Relaxed structures from a DFT study of interstitial O near the interface of amorphous Al2O3 on amorphous In3GaZn2O8

They can include metastable forms and reference structures, such as a clean host or a free molecule. Learned potentials proposed many of the starting structures, and made any amorphous part.

A periodic cell (Al104Ga20In60O317Zn40, charge -1, net moment 1 μB), relaxed in HSE06:
541
Lattice="11 11 0 -11 11 0 0 0 26.1985" pbc="T T T"
O 0.862 4.787 0.03
O 7.58 9.441 0.237
O -3.492 9.525 0.238
O 0.285 10.203 0.23
O 0.3 21.012 0.195
In -2.759 3.523 0.323
In -2.768 14.5 0.424
O 5.587 7.138 0.618
O -5.45 7.215 0.605
In 2.581 14.766 0.646
In 2.604 3.756 0.719
Zn -7.416 11.331 0.748
Zn 3.548 11.317 0.736
Zn 6.936 11.185 0.818
Zn -4.169 11.257 0.773
Ga -5.245 5.332 1.023
O -1.778 16.161 0.994
O -1.859 5.199 1.075
In 3.453 7.479 1.05
O 1.303 7.809 1.075
In -1.665 9.236 1.115
O -4.928 14.216 1.148
O 5.989 14.158 1.089
Ga -5.266 16.286 1.065
In 3.484 18.48 1.114
O 1.327 18.708 1.147
In -1.582 20.067 1.083
In -0.118 6.288 1.212
O 3.884 16.232 1.403
In 0.102 17.011 1.413
Zn 0.042 2.306 1.54
O 3.917 5.128 1.529
Zn 0.071 13.421 1.629
O -1.83 2.274 1.664
O -7.711 9.652 1.724
O -1.797 13.256 1.732
O 3.262 9.711 1.787
O -7.597 12.979 1.863
O 3.3 13.032 1.911
Zn -9.65 9.731 1.951
Zn 1.334 9.755 1.96
O 1.053 15.003 2.256
O -1.597 7.566 2.383
O 5.877 11.107 2.434
O -1.501 18.453 2.397
O 1.318 3.433 2.498
O -5.131 11.137 2.456
O 8.868 10.475 2.579
O -2.141 10.557 2.65
O -10.125 11.697 2.551
O 0.872 11.816 2.613
In 5.377 13.112 2.739
Zn -2.516 16.708 2.723
O -4.521 5.661 2.771
Zn -2.573 5.705 2.786
In -5.643 13.144 2.788
O -4.446 16.665 2.777
O 3.872 7.281 3.103
O -7.039 7.278 3.168
Ga -8.729 12.716 3.39
Zn 4.179 16.161 3.409
Zn -2.116 2.679 3.502
Zn 4.129 5.18 3.475
O 0.531 6.445 3.483
Ga 10.341 11.05 3.51
Ga 2.383 12.54 3.489
O 0.251 9.436 3.632
In 4.252 9.418 3.593
In -6.745 9.525 3.578
Ga -0.647 11.101 3.556
Zn -2.11 13.702 3.563
O 0.609 17.5 3.627
O 0.247 20.397 3.651
O 7.171 12.944 3.942
O -1.565 4.46 4.018
O -3.834 12.981 3.966
O -1.53 15.491 4.027
Ga -0.806 7.706 4.077
Ga -0.765 18.718 4.119
Zn 2.263 7.084 4.216
O 6.134 8.918 4.207
O -4.887 8.967 4.235
In -3.745 10.722 4.176
In 7.261 10.687 4.155
O -7.513 11.426 4.249
O -6.262 14.508 4.224
O 4.741 14.467 4.154
In 0.639 4.404 4.274
O 3.523 11.326 4.311
In 0.682 15.443 4.309
Zn 2.366 18.1 4.296
O -0.958 1.461 4.595
In -4.617 6.932 4.579
In 6.465 6.894 4.589
O -0.95 12.487 4.667
O 2.638 5.277 4.841
O 2.712 16.26 4.833
O 1.784 13.583 4.892
O 1.778 2.563 4.983
O -2.48 7.116 4.961
O -2.432 18.14 4.998
O -8.049 8.718 5.231
O 2.917 8.651 5.218
Zn 1.177 9.463 5.39
Zn 1.189 20.49 5.394
O -2.184 10.17 5.623
O 8.821 10.167 5.597
In -4.689 13.884 5.641
In 6.306 13.879 5.595
O -4.161 4.994 5.673
O -4.111 15.995 5.699
O -0.172 8.059 5.847
O -0.151 19.093 5.917
In -2.053 4.967 6.042
Zn -6.706 11.536 6.007
O -4.661 11.519 6.003
O 6.349 11.49 5.994
Zn 4.333 11.508 6.052
In -2.013 15.962 6.067
In 3.095 3.865 6.216
O 0.091 4.859 6.249
In 3.106 14.885 6.244
O -5.838 6.944 6.287
O 5.173 6.925 6.251
O 0.14 15.85 6.291
In -1.849 12.038 6.522
In 9.161 12.049 6.471
Zn 1.152 12.594 6.524
Zn 1.175 1.57 6.566
O -6.485 13.399 6.64
O 4.518 13.397 6.612
O -2.892 2.941 6.741
In -2.129 8.389 6.818
O -2.881 13.943 6.777
In -2.107 19.397 6.829
O -9.841 10.64 6.895
O 1.144 10.648 6.864
Zn 0.37 6.56 7.045
In 3.877 8.226 7.098
In -7.109 8.278 7.118
Zn 0.388 17.569 7.074
Zn -5.15 5.459 7.31
Zn -5.141 16.465 7.312
O -0.407 2.013 7.516
O -0.4 13.028 7.519
O -1.671 6.408 7.622
O -6.689 10.309 7.591
O 4.321 10.258 7.587
O -1.639 17.402 7.647
O 2.117 2.834 7.793
O 2.123 13.812 7.77
O 1.77 7.752 7.854
O 1.788 18.756 7.882
O -3.831 8.748 7.958
O 7.191 8.724 7.963
In 6.447 10.739 7.991
In -4.571 10.767 7.999
O 4.166 4.721 8.08
O 4.16 15.704 8.09
Ga 0.925 9.463 8.222
Ga 0.929 20.455 8.243
O 8.362 11.545 8.388
O -2.648 11.557 8.433
In -7 13.538 8.714
In 4.008 13.513 8.702
O -0.821 9.12 8.77
In 7.782 13.758 8.839
O -0.821 20.145 8.821
O -4.187 4.803 8.918
O -5.044 12.721 8.948
O 5.958 12.697 8.93
In -3.226 13.782 8.873
O -4.177 15.825 8.928
In 0.366 3.001 9.124
In 0.363 13.99 9.134
Zn -2.377 5.582 9.238
O -6.632 8.033 9.217
O 4.377 7.992 9.195
Zn -2.36 16.588 9.256
O -1.571 3.831 9.705
O -1.568 14.834 9.746
Zn 2.244 7.502 9.806
In -4.456 8.141 9.849
In 6.552 8.12 9.849
O 1.829 9.624 9.831
In 3.967 10.063 9.835
Zn 2.262 18.506 9.827
O -9.171 9.642 9.852
In -7.037 10.094 9.851
In 4.786 5.226 10.036
O -7.706 12.05 9.989
O 3.291 12.018 9.959
In 4.8 16.203 10.049
O 6.074 10.142 10.164
O -4.926 10.166 10.176
In -1.749 11.103 10.225
In 9.283 11.076 10.169
Ga -0.876 8.056 10.326
O -0.112 1.301 10.356
O 1.795 3.78 10.405
O -2.521 7.192 10.392
O -0.108 12.284 10.353
O 1.77 14.774 10.421
O -2.51 18.189 10.42
Ga -0.866 19.058 10.367
O 0.495 6.913 10.626
Zn -9.453 11.445 10.679
Zn 1.551 11.427 10.667
O -6.408 14.278 10.723
O 4.581 14.252 10.711
O 0.509 17.919 10.658
Zn 5.952 12.639 10.923
Zn -5.064 12.659 10.938
O -3.04 12.696 10.923
O 7.972 12.663 10.879
O 3.181 6.33 11.047
O -5.019 6.518 11.124
O 5.986 6.507 11.136
O 3.187 17.314 11.057
O -1.183 9.511 11.515
O -1.176 20.52 11.538
Ga -8.036 13.84 11.586
Ga 2.956 13.832 11.585
In 1.389 5.345 11.848
In -1.797 2.962 11.875
In -1.801 13.987 11.923
In 1.383 16.341 11.877
O -7.29 9.535 12.017
O 3.718 9.52 12.01
Zn -3.165 6.413 12.142
Zn -3.165 17.429 12.172
In -6.54 7.482 12.291
In 4.466 7.471 12.296
O -8.896 12.367 12.32
O 2.104 12.353 12.307
O -0.162 3.981 12.417
O -0.187 15.019 12.494
O -3.071 4.544 12.59
O -4.797 8.541 12.733
O 6.207 8.533 12.739
O -5.667 12.218 12.698
O 5.35 12.215 12.686
O -3.045 15.575 12.685
Zn -5.498 10.328 12.793
Zn 5.515 10.327 12.787
O 2.887 4.162 12.86
O 2.889 15.154 12.858
O -0.967 1.425 13.329
Ga -1.094 8.965 13.301
O -0.967 12.419 13.325
Ga -1.091 19.984 13.322
O -2.33 7.591 13.497
O -2.316 18.598 13.526
Ga 0.851 1.472 13.62
Ga 0.858 12.447 13.62
O 0.609 8.388 13.736
In 2.459 9.429 13.658
In -8.541 9.458 13.67
O 0.613 19.405 13.76
O 0.844 5.693 13.977
O 3.398 7.5 14.012
O 0.869 16.691 14.03
O 3.399 18.541 14.014
Al -0.061 4.228 14.138
Ga -5.116 13.015 14.226
Ga 5.912 13.035 14.204
O 5.68 14.877 14.236
Al -0.026 15.22 14.224
Al -3.479 4.219 14.277
O -5.365 14.864 14.276
Al -3.556 15.199 14.321
Zn 3.801 4.485 14.423
Zn 3.85 15.452 14.399
O -3.306 13.413 14.464
O 7.714 13.42 14.454
In -3.888 8.519 14.601
In 7.115 8.527 14.606
O 1.357 10.945 14.56
O -9.635 10.983 14.576
O -4.666 10.468 14.685
O 6.383 10.486 14.666
O 0.932 2.918 14.76
O -1.587 9.935 14.821
O 9.419 9.952 14.841
O 0.977 13.882 14.756
Al 0.73 7.091 14.946
O -1.579 4.513 14.984
Al 0.74 18.109 14.97
In -1.847 12.087 15.221
In 9.15 12.105 15.228
O -1.491 15.445 15.213
O -3.738 5.7 15.355
O -3.714 16.66 15.404
O -7.941 9.394 15.736
O 3.066 9.364 15.714
Al -2.041 5.957 15.936
O -0.816 7.251 15.85
Al -7.366 7.64 15.86
Al 3.626 7.62 15.867
O 5.621 7.662 15.943
O 5.268 12.581 15.931
O 4.05 16.777 15.909
O -0.8 18.269 15.88
O 4.039 5.772 15.954
O -5.384 7.684 15.956
O -5.767 12.571 15.95
Al -2.034 16.986 16.005
O 1.904 6.874 16.207
O 1.922 17.892 16.224
O 2.993 3.554 16.323
Al -1.24 8.959 16.3
Al -9.176 10.548 16.282
Al 1.832 10.514 16.271
Al -4.858 11.065 16.307
Al 6.172 11.078 16.289
O 3.037 14.535 16.29
Al -1.244 19.977 16.319
Al -5.236 5.856 16.404
Al 5.756 5.854 16.429
Al 1.207 2.678 16.524
Al 1.254 13.642 16.531
O -2.933 8.488 16.62
O 8.069 8.46 16.618
O -0.624 2.105 16.704
O -0.586 13.057 16.683
Al 2.387 16.201 16.695
Al 2.368 5.225 16.775
O -3.173 11.407 16.777
O 7.845 11.421 16.802
O 0.29 9.695 16.926
O 2.086 12.137 16.857
O -8.972 12.172 16.9
O 0.279 20.743 16.937
Al -6.472 13.878 16.971
Al 4.552 13.861 16.971
O 0.674 15.341 17.005
O 0.647 4.339 17.106
O -5.273 15.18 17.246
O 5.736 15.186 17.239
O 5.505 9.849 17.343
Al -1.213 14.628 17.277
O -5.512 9.852 17.403
Al -1.231 3.591 17.468
O -2.12 5.163 17.514
Al -4.471 8.28 17.492
Al 6.518 8.283 17.486
O -2.101 16.21 17.597
O -2.945 13.907 17.736
O -7.164 7.764 17.862
O 3.866 7.765 17.893
O 8.034 13.901 17.871
O -4.38 6.417 17.973
O -4.391 17.408 17.982
Al -3.736 4.479 18.13
Al -3.725 15.458 18.106
O -8.429 10.283 18.211
O 2.569 10.252 18.171
Al -6.938 9.418 18.332
Al 4.094 9.445 18.315
Al -3.087 12.268 18.313
Al 7.897 12.243 18.367
O 2.54 16.321 18.447
O 2.541 5.356 18.526
O 4.193 13.012 18.452
O -6.82 13.054 18.463
Al 0.853 9.601 18.667
Al 2.524 12.128 18.707
Al -8.482 12.16 18.728
O 1.432 13.597 18.734
Al 0.813 20.647 18.675
O 1.4 2.593 18.851
Al 2.681 17.983 18.94
Al 1.081 15.391 19.047
Al 1.098 4.398 19.134
Al 2.804 6.999 19.085
O -4.539 11.656 19.138
O -0.787 14.521 19.108
O 1.364 7.997 19.216
O -4.195 8.563 19.241
O 6.805 8.572 19.226
O 6.453 11.64 19.172
O 1.31 19.032 19.16
O -0.835 3.51 19.253
O -0.833 9.102 19.271
O -1.678 11.907 19.32
O -0.876 20.109 19.253
O 9.309 11.893 19.384
O 0.032 16.787 19.417
O 0.01 5.759 19.517
O 0.79 11.235 19.496
Al -0.123 12.879 19.463
Al -0.137 1.866 19.578
O -10.231 11.225 19.577
Al -3.797 6.84 19.701
Al -3.818 17.869 19.689
O -3.512 4.784 19.888
Al -0.334 7.459 19.939
O -3.478 15.675 19.855
Al -1.58 16.055 19.881
Al -0.363 18.458 19.893
Al -1.589 5.066 20.046
O 4.51 9.612 20.025
Al 5.037 12.549 19.971
Al -5.942 12.569 19.961
O -2.104 17.823 20.013
O -2.092 6.839 20.067
O -6.502 9.391 20.122
Al -1.537 10.382 20.224
Al -4.649 10.027 20.264
Al 6.296 9.993 20.287
Al 9.423 10.348 20.254
O -7.67 11.91 20.395
O 3.283 11.951 20.439
O 3.409 17.811 20.536
O 3.517 6.759 20.683
O 1.792 4.298 20.936
O 6.001 6.339 20.897
O -5.09 6.436 20.874
O 5.868 13.905 20.94
O 1.816 15.336 20.877
O -3.051 10.252 21.027
O -5.112 13.843 20.972
O 7.918 10.194 21.063
O 0.435 12.942 21.205
O 0.38 1.9 21.322
Al -6.203 7.808 21.285
Al -4.779 15.601 21.277
Al 6.095 15.695 21.328
Al 3.753 10.471 21.446
Al 0.956 11.236 21.394
O -5.46 11.389 21.357
O 5.561 11.444 21.413
O 2.032 9.845 21.515
Al -7.235 10.518 21.463
Al -10.1 11.183 21.478
O 0.114 7.481 21.643
O -8.946 9.84 21.552
O -1.166 15.659 21.574
Al 2.919 16.516 21.617
O 0.131 18.442 21.603
O -1.229 4.65 21.739
Al 2.888 5.471 21.695
O 10.367 10.37 21.722
O -0.606 10.487 21.687
Al 4.918 7.458 21.832
O -4.863 8.838 21.935
O 6.084 8.822 21.923
Al 1.304 3.105 22.137
Al 1.357 14.111 22.059
O 4.334 15.615 22.215
O 4.29 4.551 22.286
Al -4.513 12.684 22.309
Al 6.414 12.78 22.258
Al 1.657 8.199 22.41
Al 1.684 19.151 22.378
Al 0.093 16.757 22.471
Al 0.076 5.817 22.594
O -7.407 8.27 22.58
Al 7.508 9.51 22.627
Al -3.488 9.64 22.621
O 3.511 8.326 22.685
O 8.103 13.196 22.748
O -2.849 13.314 22.665
O -3.855 4.831 22.841
O 1.833 6.332 22.801
O -3.796 15.828 22.805
O 1.857 17.302 22.78
Al -2.155 15.116 22.944
Al -2.276 3.958 22.988
O -8.318 13.362 23.019
O 2.744 13.452 22.997
O -7.061 10.923 23.274
O 3.953 10.927 23.268
O 0.596 15.041 23.305
O 0.644 4.08 23.401
Al -0.584 10.106 23.382
O -10.056 11.361 23.434
O 0.987 11.466 23.395
O -2.071 19.805 23.421
Al -0.601 20.905 23.4
O 5.204 6.722 23.515
O -2.067 9.022 23.454
O -4.032 11.126 23.521
Al -6.937 14.339 23.526
Al 4.113 14.437 23.525
O 7 10.95 23.64
O -5.47 13.363 23.68
O 5.555 13.412 23.689
O -1.195 16.851 23.739
Al 2.626 11.878 23.843
O -1.074 6.082 23.869
O 0.622 8.861 23.853
Al -8.422 11.808 23.878
O 0.71 19.758 23.853
O -5.987 6.471 24.076
Al -4.49 16.77 24.14
Al -4.435 5.807 24.239
Al -6.884 7.917 24.21
Al 8.308 12.162 24.223
Al 3.984 7.856 24.329
Al 5.331 10.693 24.349
Al -5.63 10.844 24.322
Al -2.457 12.598 24.251
Al -1.761 7.53 24.409
Al -1.786 18.322 24.42
O 9.744 11.191 24.534
O -1.19 11.405 24.534
O -1.71 3.54 24.628
O -1.69 14.382 24.588
O -3.463 7.2 24.798
O -5.663 9.138 24.796
O 5.348 9.019 24.852
O -3.47 18.051 24.865
Al 0.019 3.819 25.005
Al 0.042 14.891 24.951
Al 0.454 0.526 25.315
Al 0.495 11.688 25.332
O -7.062 14.347 25.309
O 3.991 14.387 25.303
O 2.79 19.025 25.345
O 3.265 6.563 25.358
O 2.748 8.697 25.375
O -8.719 11.538 25.545
O 2.306 11.72 25.525
O -4.606 15.621 25.485
O -4.393 4.708 25.614
Al 0.958 8.626 25.624
O 7.42 12.73 25.637
O -3.57 12.828 25.62
Al 5.627 13.5 25.59
Al -5.338 13.645 25.57
Al 0.99 19.366 25.622
O 0.334 2.228 25.784
Al 6.547 8.182 25.835
Al -4.493 8.254 25.795
O 5.138 11.703 25.803
O -5.834 11.784 25.818
O -0.766 18.722 25.788
O -0.821 7.912 25.863
O 0.4 13.384 25.863
O 1.017 15.966 25.956
